Calculated properties

At the r2SCAN shifted to the HSE06 gap level, monoclinic Ca3Hf2ZrN6 in C2/m shows a refractive index at long wavelengths of 2.73, an electronic permittivity of 7.47, a refractive index at 589 nm of 3.16, a birefringence at long wavelengths of 0.150, a birefringence at 589 nm of 0.177 and an onset of direct absorption at 1 per μm of 2.26 eV.

At the r2SCAN+rVV10 shifted to the HSE06 gap level, C17H18N2O3 in P-1 shows a refractive index at long wavelengths of 1.83, an electronic permittivity of 3.36, a refractive index at 589 nm of 1.93, a birefringence at long wavelengths of 0.474, a birefringence at 589 nm of 0.625 and a Abbe number of 9.8.

According to r2SCAN+U shifted to the HSE06 gap, NaTl2CrF6 in Fm-3m has a refractive index at long wavelengths of 1.74, an electronic permittivity of 3.02, a refractive index at 589 nm of 1.77, a Abbe number of 41, an onset of direct absorption at 1 per μm of 5.05 eV and a calculated onset above band gap of 0.32 eV.

At the r2SCAN+rVV10 shifted to the HSE06 gap level, orthorhombic C6H5AgN2O2S in P212121 shows a refractive index at long wavelengths of 1.89, an electronic permittivity of 3.59, a refractive index at 589 nm of 1.95, a birefringence at long wavelengths of 0.082, a birefringence at 589 nm of 0.107 and a Abbe number of 19.

At the r2SCAN+rVV10 shifted to the HSE06 gap level, monoclinic NaVO2(IO3)2·H2O in P21 shows a refractive index at long wavelengths of 1.98, an electronic permittivity of 3.93, a refractive index at 589 nm of 2.04, a birefringence at long wavelengths of 0.126, a birefringence at 589 nm of 0.142 and a Abbe number of 24.

According to r2SCAN shifted to the HSE06 gap, tetragonal YZnAsO in P4/nmm has a refractive index at long wavelengths of 3.02, an electronic permittivity of 9.12, a refractive index at 589 nm of 3.40, a birefringence at long wavelengths of 0.181, a birefringence at 589 nm of 0.348 and an onset of direct absorption at 1 per μm of 2.50 eV.

At the r2SCAN shifted to the HSE06 gap level, CaAg2F8 in I422 shows a refractive index at long wavelengths of 1.71, an electronic permittivity of 2.92, a refractive index at 589 nm of 1.76, a birefringence at long wavelengths of 0.152, a birefringence at 589 nm of 0.173 and a Abbe number of 19.

According to r2SCAN shifted to the HSE06 gap + spin-orbit coupling, orthorhombic Ba3Bi2O in Pbam has a refractive index at long wavelengths of 3.30, an electronic permittivity of 10.9, a refractive index at 589 nm of 2.99, a birefringence at long wavelengths of 0.704, a birefringence at 589 nm of 0.391 and an onset of direct absorption at 1 per μm of 0.60 eV.

According to r2SCAN+rVV10 shifted to the HSE06 gap, hexagonal ordered MoTe0.5Se1.5 in P-6m2 has a refractive index at long wavelengths of 3.75, an electronic permittivity of 14.1, a refractive index at 589 nm of 4.49, a birefringence at long wavelengths of 0.803, a birefringence at 589 nm of 1.139 and an onset of direct absorption at 1 per μm of 1.45 eV.

At the r2SCAN shifted to the HSE06 gap level, orthorhombic BaTeF6 in Fdd2 shows a refractive index at long wavelengths of 1.59, an electronic permittivity of 2.53, a refractive index at 589 nm of 1.61, a birefringence at long wavelengths of 0.027, a birefringence at 589 nm of 0.029 and a Abbe number of 55.

At the r2SCAN shifted to the HSE06 gap level, hexagonal La3MnWO6S3 in P63/m shows a refractive index at long wavelengths of 2.87, an electronic permittivity of 8.27, a refractive index at 589 nm of 2.84, a birefringence at long wavelengths of 0.840, a birefringence at 589 nm of 0.724 and an onset of direct absorption at 1 per μm of 0.82 eV.

According to r2SCAN+rVV10 shifted to the HSE06 gap, monoclinic C15H17NO5S2 in P21 has a refractive index at long wavelengths of 1.79, an electronic permittivity of 3.20, a refractive index at 589 nm of 1.85, a birefringence at long wavelengths of 0.284, a birefringence at 589 nm of 0.366 and a Abbe number of 14.

According to r2SCAN+rVV10 shifted to the HSE06 gap, rhombohedral GaPBr in R-3m has a refractive index at long wavelengths of 2.47, an electronic permittivity of 6.10, a refractive index at 589 nm of 2.66, a birefringence at long wavelengths of 0.149, a birefringence at 589 nm of 0.097 and an onset of direct absorption at 1 per μm of 2.62 eV.

According to r2SCAN shifted to the HSE06 gap, rhombohedral LiBa3SbO6 in R-3c has a refractive index at long wavelengths of 1.89, an electronic permittivity of 3.56, a refractive index at 589 nm of 1.92, a birefringence at long wavelengths of 0.004, a birefringence at 589 nm of 0.005 and a Abbe number of 41.

According to r2SCAN+rVV10 shifted to the HSE06 gap, orthorhombic Fr2CrS2 in Ibam has a refractive index at long wavelengths of 2.06, an electronic permittivity of 4.23, a refractive index at 589 nm of 2.19, a birefringence at long wavelengths of 0.112, a birefringence at 589 nm of 0.128 and an onset of direct absorption at 1 per μm of 2.36 eV.

At the r2SCAN+rVV10 shifted to the HSE06 gap level, orthorhombic LiAt·H2O in Pmma shows a refractive index at long wavelengths of 1.95, an electronic permittivity of 3.79, a refractive index at 589 nm of 2.01, a birefringence at long wavelengths of 0.074, a birefringence at 589 nm of 0.080 and a Abbe number of 21.

At the r2SCAN shifted to the HSE06 gap level, 12H-Na2Ba6Cr2Ru2O17 shows a refractive index at long wavelengths of 2.04, an electronic permittivity of 4.18, a refractive index at 589 nm of 2.15, a birefringence at long wavelengths of 0.104, a birefringence at 589 nm of 0.169 and an onset of direct absorption at 1 per μm of 2.37 eV.

At the r2SCAN shifted to the HSE06 gap level, tetragonal HoAgSe2 in I41md shows a refractive index at long wavelengths of 2.74, an electronic permittivity of 7.53, a refractive index at 589 nm of 3.03, a birefringence at long wavelengths of 0.118, a birefringence at 589 nm of 0.161 and an onset of direct absorption at 1 per μm of 2.62 eV.

At the r2SCAN+U shifted to the HSE06 gap level, monoclinic YCoF6 in C2 shows a refractive index at long wavelengths of 1.53, an electronic permittivity of 2.35, a refractive index at 589 nm of 1.55, a birefringence at long wavelengths of 0.036, a birefringence at 589 nm of 0.040 and a Abbe number of 37.

At the r2SCAN+rVV10 shifted to the HSE06 gap level, C13H18O2S5 in C2/c shows a refractive index at long wavelengths of 1.87, an electronic permittivity of 3.51, a refractive index at 589 nm of 1.96, a birefringence at long wavelengths of 0.355, a birefringence at 589 nm of 0.458 and a Abbe number of 10.

At the r2SCAN shifted to the HSE06 gap level, monoclinic NaLi5Br6 in C2/m shows a refractive index at long wavelengths of 1.79, an electronic permittivity of 3.21, a refractive index at 589 nm of 1.82, a birefringence at long wavelengths of 0.000, a birefringence at 589 nm of 0.000 and a Abbe number of 37.

According to r2SCAN+U shifted to the HSE06 gap, triclinic V4O5F7 in P1 has a refractive index at long wavelengths of 1.99, an electronic permittivity of 3.94, a refractive index at 589 nm of 2.09, a birefringence at long wavelengths of 0.280, a birefringence at 589 nm of 0.316 and an onset of direct absorption at 1 per μm of 2.82 eV.

At the r2SCAN shifted to the HSE06 gap level, monoclinic Tm(SeO3)F in P21/c shows a refractive index at long wavelengths of 1.85, an electronic permittivity of 3.43, a refractive index at 589 nm of 1.88, a birefringence at long wavelengths of 0.154, a birefringence at 589 nm of 0.163 and a Abbe number of 45.

At the r2SCAN+rVV10 shifted to the HSE06 gap level, orthorhombic C10H7ClO in Pna21 shows a refractive index at long wavelengths of 1.90, an electronic permittivity of 3.63, a refractive index at 589 nm of 1.99, a birefringence at long wavelengths of 0.339, a birefringence at 589 nm of 0.398 and a Abbe number of 12.

According to r2SCAN+rVV10 shifted to the HSE06 gap, monoclinic K2MgHfTe4 in P2/m has a refractive index at long wavelengths of 2.78, an electronic permittivity of 7.74, a refractive index at 589 nm of 3.42, a birefringence at long wavelengths of 0.462, a birefringence at 589 nm of 0.925 and an onset of direct absorption at 1 per μm of 1.06 eV.

According to r2SCAN+U shifted to the HSE06 gap, orthorhombic ZnMnO3 in Pnma has a refractive index at long wavelengths of 2.30, an electronic permittivity of 5.29, a refractive index at 589 nm of 2.43, a birefringence at long wavelengths of 0.159, a birefringence at 589 nm of 0.214 and a Abbe number of 12.

At the r2SCAN+rVV10 shifted to the HSE06 gap level, orthorhombic C8H6O5Zn in Pca21 shows a refractive index at long wavelengths of 1.73, an electronic permittivity of 3.00, a refractive index at 589 nm of 1.78, a birefringence at long wavelengths of 0.259, a birefringence at 589 nm of 0.299 and a Abbe number of 22.

According to r2SCAN shifted to the HSE06 gap, CaZrIrO6 in P-31c has a refractive index at long wavelengths of 2.38, an electronic permittivity of 5.68, a refractive index at 589 nm of 2.95, a birefringence at long wavelengths of 0.257, a birefringence at 589 nm of 0.522 and an onset of direct absorption at 1 per μm of 2.11 eV.

At the r2SCAN+rVV10 shifted to the HSE06 gap level, monoclinic C3H11IN2 in P21/c shows a refractive index at long wavelengths of 1.69, an electronic permittivity of 2.86, a refractive index at 589 nm of 1.72, a birefringence at long wavelengths of 0.026, a birefringence at 589 nm of 0.029 and a Abbe number of 37.

At the r2SCAN+rVV10 shifted to the HSE06 gap level, triclinic In2(N2H6)F8·2H2O in P-1 shows a refractive index at long wavelengths of 1.48, an electronic permittivity of 2.18, a refractive index at 589 nm of 1.49, a birefringence at long wavelengths of 0.033, a birefringence at 589 nm of 0.033 and a Abbe number of 86.

According to r2SCAN shifted to the HSE06 gap + spin-orbit coupling, monoclinic RaBiBS4 in C2/m has a refractive index at long wavelengths of 2.52, an electronic permittivity of 6.35, a refractive index at 589 nm of 2.78, a birefringence at long wavelengths of 0.447, a birefringence at 589 nm of 0.709 and an onset of direct absorption at 1 per μm of 2.69 eV.

At the r2SCAN shifted to the HSE06 gap level, trigonal NaCaPuF6 in P3 shows a refractive index at long wavelengths of 1.53, an electronic permittivity of 2.34, a refractive index at 589 nm of 1.54, a birefringence at long wavelengths of 0.013, a birefringence at 589 nm of 0.013 and a Abbe number of 83.